First-principles data

Within transition-state theory on r2SCAN+rVV10, one triplet O2 molecule in amorphous GeO2 (at one cell's bottleneck, in a ring of 7 Ge and 7 O atoms, centred 2.24 Å from the nearest atom of the undisturbed glass, closest contact O to O 2.53 Å) (remark: not checked against measurements; a learned potential made the glass; the search can miss sites where the gas takes an electron or reacts; uncertain by an order of magnitude or more; a real film may be far more permeable) is found to have a log10 permeability coefficient (mol m⁻¹ s⁻¹ Pa⁻¹) for that cell at 25 °C, dilute gas of -22.6, a log10 permeability coefficient (mol m⁻¹ s⁻¹ Pa⁻¹) for that cell at 200 °C, dilute gas of -19.8 and a log10 permeability coefficient (mol m⁻¹ s⁻¹ Pa⁻¹) for that cell at 400 °C, dilute gas of -18.3.
Within ωB97M-V/C-PCM//B3LYP-D4, the aqueous oxidation of the Ga-P bond of GaCl2(H2O)-PH2 (a cluster model of GaP) by Br2 (3 further explicit waters, etchant at 1 mol/L, multistep oxidation) (remark: this method missed its lab check; includes the metal's uptake of water; the metal may hold too few waters) is found to have a Gibbs energy of the intermediate relative to the separated reactants (with the bond whole and no new group other than water on the metal after the oxidant has split, 25 °C) of -165.5 kJ/mol.
A C atom (bonded to 3 H and N; one of 4 alike) of intact adsorbed Hf(NEtMe)4 on O(2×1)/Mo(110) with threefold-hollow adsorption at θ_O = 0.5 (coverage = 0.55/nm2) was studied in RPBE ΔSCF on r2SCAN+rVV10 geometries (remark: its lab check passed, but had no case like this; at best metastable, as a reacted form is lower), where its C 1s binding energy (referenced to the Fermi level, calibrated to one measured line) equals 284.97 eV.
Within r2SCAN on HSE06 geometries, Y on Hf's site next to Y on Hf's site in HfO2 (space group Pca21) (charge -1, spin 1/2, about C1 symmetry, nucleus: O with 2 Hf at 2.12 to 2.15 Å, 1 O at 2.37 Å and 1 Y at 2.38 Å, with the most spin) (remark: this charge is never the stable one; the electron may be partly the host's own) is found to have an eQV_zz/h at the ¹⁷O nucleus of -9.52 MHz and an atomic spin population (Voronoi partitioning) of 0.577 electrons.
An O atom (bonded to 3 Ga; to 4 Ga without the defect; 2.93 Å from the defect) at an O vacancy with one H 2.1 Å away (charge -1; as H on metal; the missing O was bonded to 3 Ga; the metals nearest to the vacant site are Ga at 1.5 Å, Ga at 1.7 Å, Ga at 2.5 Å, Ga at 3.5 Å and Zn at 3.5 Å) in amorphous Ga-Zn oxide (Ga:Zn = 5:1) was studied in r²SCAN (remark: not checked against measurements; a learned potential made the glass; metals trap two of the electrons; without the cell's charged background, about 0.2 eV higher per unit of positive charge; with the core hole its sign may differ), where its O 1s XPS binding energy shift (initial-state approximation) referenced to the mean of all O sites in the defect-free film equals -0.65 eV and its initial-state ΔBE(O 1s) vs. the same atom without the defect equals -0.53 eV.
Within r2SCAN molecular dynamics, one impact of a neutral 50 eV Ar atom on Si₃N₄(0001) (β phase, NH₂ coverage: 6.0 nm⁻², NH coverage: 6.0 nm⁻²) (incident along the normal, on a line that passes 1.55 Å from H 0.1 Å above the top and 0.40 Å from H 0.8 Å below the top, slab at 0 K, depths below the host's highest atom, negative above it) (remark: one trajectory, not a mean) is found to have an Ek(slab) after 23.1 fs of 10.66 eV, an Ek(slab) after 30.2 fs of 18.52 eV, an Ek(slab) after 65.7 fs of 9.85 eV, an Ek(slab) after 105.5 fs of 13.97 eV, an Ek(slab) after 146.9 fs of 18.60 eV and an Ek(slab) after 171.7 fs of 12.40 eV.
A Be interstitial in tantalum nitride (Ta₄N₃) (space group I4/mmm, tetragonal) (rock-salt (B1) derivative with ordered vacancies) was studied in RPBE on r2SCAN geometries (remark: not checked against measurements), where its heat of solution of Be from bulk beryllium equals 1.28 eV.
Within HSE06-D3(BJ)//r2SCAN+rVV10, the reaction O-H* + ScCp3 → O-Sc(C5H5)2* + CpH (first ligand exchange) on (101) surface of α-cristobalite SiO₂ with 4.9 Q³ silanols per nm² (1.63 nm² surface cell) (remark: not checked against measurements) is found to have a final-state energy with the by-product desorbed, referenced to the isolated reactants of -1.21 eV, an overall reaction energy at the most favourable site found (isolated reactants → isolated products) of -1.31 eV, a reaction energy from isolated reactants to adsorbed products (before desorption) of -1.76 eV and an energy required to desorb the gaseous product of 0.54 eV.